Simulation summary

PET-OMat-S (machine-learned potential) predicts that FeCoIn in P3m1 has a cell volume per atom of 14.1 A^3/atom.

GGA-PBEsol predicts that SrZnSi2O6 in R-3 has a cell volume per atom of 12.1 A^3/atom.